Calculated properties

r²SCAN run on NbRh2Ge [I4/mmm, #139] finished: Fermi-level DOS projected onto Rh 4d orbitals (per eV per Rh atom) = 0.52, Fermi-level DOS projected onto Nb 4d orbitals (per eV per Nb atom) = 0.72, Fermi-level DOS projected onto Ge 4s orbitals (per eV per Ge atom) = 0.015, Fermi-level DOS projected onto Ge 4p orbitals (per eV per Ge atom) = 0.20
r²SCAN run on La2Au [Pnma] finished: E_form = -0.6 eV/atom
r²SCAN run on Hf3NiAl2N [Fd-3m] finished: total DOS at the Fermi energy calculated with SOC = 0.23 per eV per atom, atomisation energy per atom including spin-orbit effects = 5.98 eV/atom
r²SCAN run on CoGeS [P21, #4] finished: n(S 3p) per atom summed over filled states = 4.4, band center ε_3p − E_VBM of occupied S states = -4.61 eV
r2SCAN+rVV10 run on TaC10N2H10Cl4 [C2/m, #12] finished: hole eff. mass (28° from [101]) = 5.2 m₀, hole effective mass along the b axis = 8.7 m₀
r2SCAN+rVV10 run on Al2Cd2Se5 [P21, #4] finished: n(Cd 4d) per atom summed over filled states = 10, band center ε_4d − E_VBM of occupied Cd states = -7.76 eV, n(Al 3p) per atom summed over filled states = 1.7, n(Se 4p) per atom summed over filled states = 4.8, band center ε_4p − E_VBM of occupied Se states = -2.00 eV
r²SCAN run on AgMg5Ca3 [P-62m, #189] finished: distance between the nearest magnesium and silver atoms = 2.90 angstrom, smallest magnesium–magnesium separation d_min = 3.18 angstrom, distance between the nearest calcium and silver atoms = 3.21 angstrom
r²SCAN run on Al5Pd3Ca2 [Ibam, #72] finished: Fermi-level DOS projected onto Ca 3d orbitals (per eV per Ca atom) = 0.40, Fermi-level DOS projected onto Pd 4d orbitals (per eV per Pd atom) = 0.18, Fermi-level DOS projected onto Al 3p orbitals (per eV per Al atom) = 0.43